Cu$_{4}$O$_{2}$SeS in P2, #3, -1.5% biaxial strain in the (001) plane
functional: DFT (PBEsol)
remark: doubtful
average in-plane stress (tensile positive): -1.575 GPa

ordered Cd$_{0.875}$Hg$_{0.125}$S in Cm, #8, +2% biaxial strain in the (010) plane, other dimensions held
functional: DFT (PBEsol)
average in-plane stress (tensile positive): 2.505 GPa

D019 YAl3 in P63/mmc, -3.6% biaxial strain in the (0001) plane
functional: r2SCAN meta-GGA
average in-plane stress (tensile positive): -5.522 GPa

marcasite-type FeP$_{2}$, +4.5% biaxial strain in the (001) plane
functional: DFT (PBEsol)
average in-plane stress (tensile positive): 19.57 GPa

Ag$_{2}$SiTeO$_{6}$ in R3, #146, +3.6% biaxial strain in the (0001) plane, other dimensions held
functional: DFT-LDA
average in-plane stress (tensile positive): 11.92 GPa

WGa2B2 in Imm2, -2.4% biaxial strain in the (100) plane
functional: DFT (PBE)
average in-plane stress (tensile positive): -8.906 GPa

ordered W$_{0.75}$Mo$_{0.25}$O$_{3}$ in R$\bar{3}$, #148, +2% biaxial strain in the (11-20) plane, other dimensions held
functional: DFT (PBE)
average in-plane stress (tensile positive): 9.524 GPa

Ga$_{3}$AsSb$_{2}$ in I$\bar{4}$m2, #119, +1.5% biaxial strain in the (001) plane
functional: DFT-LDA
average in-plane stress (tensile positive): 1.364 GPa

LuYO$_{3}$ in P$\bar{3}$m1, #164, +1% biaxial strain in the (0001) plane, other dimensions held
functional: DFT (PBEsol)
average in-plane stress (tensile positive): 4.103 GPa

ordered Ge$_{0.5}$Si$_{0.5}$O$_{2}$ in C2, #5, +3% biaxial strain in the (010) plane
functional: rigid-ion Morse (force field)
average in-plane stress (tensile positive): 2.437 GPa

Ti2SnO6 in C2, +2% biaxial strain in the (001) plane, other dimensions held
functional: rigid-ion Morse (force field)
remark: doubtful
average in-plane stress (tensile positive): 3.244 GPa

ideal beta-cristobalite GeO$_{2}$, +2% biaxial strain in the (110) plane
functional: DFT (PBEsol)
average in-plane stress (tensile positive): 3.408 GPa

ordered W$_{0.25}$Mo$_{0.75}$Te$_{2}$ in Pmm2, #25, +2% biaxial strain in the (010) plane, other dimensions held
functional: rVV10
average in-plane stress (tensile positive): 2.670 GPa

ordered Sn$_{0.2}$Ge$_{0.4}$Si$_{0.4}$ in Cm, #8, -3% biaxial strain in the (100) plane, other dimensions held
functional: DFT (PBEsol)
average in-plane stress (tensile positive): -6.043 GPa

Pt3GeSi in Cmcm, -2% biaxial strain in the (001) plane
functional: DFT (PBE)
average in-plane stress (tensile positive): -3.308 GPa

Re2MoO9 in P4/mmm, +1.2% biaxial strain in the (001) plane
functional: DFT (PBE)
average in-plane stress (tensile positive): 7.092 GPa

Ag$_{13}$Mg$_{3}$ in P4mm, #99, -3% biaxial strain in the (001) plane
functional: DFT (PBEsol)
average in-plane stress (tensile positive): -3.341 GPa

ZrPbO$_{3}$ in Amm2, #38, +3% biaxial strain in the (001) plane, other dimensions held
functional: DFT (PBEsol)
average in-plane stress (tensile positive): 9.034 GPa

Cu$_{4}$Au$_{3}$ in Imm2, #44, -1% biaxial strain in the (001) plane
functional: DFT (PBEsol)
remark: doubtful
average in-plane stress (tensile positive): -1.477 GPa

ordered Si$_{0.5}$Ge$_{2.5}$N$_{4}$ in Pm, #6, +3% biaxial strain in the (001) plane
functional: DFT (PBE)
average in-plane stress (tensile positive): 9.615 GPa

Ge$_{2}$HfN$_{4}$ in Pm, #6, +1.5% biaxial strain in the (010) plane
functional: DFT (PBEsol)
average in-plane stress (tensile positive): 4.631 GPa

Ag2PdP2O7 in C2/c, +2% biaxial strain in the (010) plane
functional: DFT-LDA
average in-plane stress (tensile positive): 1.992 GPa

ZnCd$_{2}$MgTe$_{4}$ in Cm, #8, +2% biaxial strain in the (001) plane, other dimensions held
functional: DFT (PBE)
average in-plane stress (tensile positive): 1.498 GPa

Ga$_{8}$In$_{2}$As$_{5}$Sb$_{5}$ in Cm, #8, +1% biaxial strain in the (001) plane
functional: DFT (PBEsol)
average in-plane stress (tensile positive): 0.869 GPa

Sn$_{2}$LaKO$_{6}$ in Amm2, #38, +2% biaxial strain in the (010) plane
functional: DFT (PBE)
average in-plane stress (tensile positive): 4.628 GPa

Hf$_{3}$Na$_{2}$Cl$_{8}$ in R3m, #160, +3% biaxial strain in the (11-20) plane
functional: r2SCAN meta-GGA
average in-plane stress (tensile positive): 1.942 GPa

WS3 in Pm-3m, +4.5% biaxial strain in the (001) plane
functional: optB88-vdW
average in-plane stress (tensile positive): 8.004 GPa

SnIn in P6$_{3}$/mmc, #194, -1% biaxial strain in the (11-20) plane
functional: DFT (PBEsol)
average in-plane stress (tensile positive): -0.406 GPa

NaSbO$_{2}$ in P4mm, #99, -2% biaxial strain in the (110) plane
functional: DFT (PBEsol)
remark: doubtful
average in-plane stress (tensile positive): -2.794 GPa

GaAl$_{2}$In$_{3}$Cu$_{6}$O$_{12}$ in P$\bar{3}$1m, #162, +1% biaxial strain in the (0001) plane
functional: DFT (PBE)
remark: doubtful
average in-plane stress (tensile positive): 1.984 GPa

MoReO$_{6}$ in Cmmm, #65, +1.5% biaxial strain in the (100) plane
functional: DFT (PBE)
average in-plane stress (tensile positive): 6.388 GPa

CdZnSn2O6 in R3, -1.5% biaxial strain in the (10-10) plane
functional: DFT-LDA
average in-plane stress (tensile positive): -3.575 GPa